crystal  symmetry  theory  energy of formation [eV/atom]
NiAgSb2  P-3m1  PET-OMat-S (machine-learned potential)  -0.12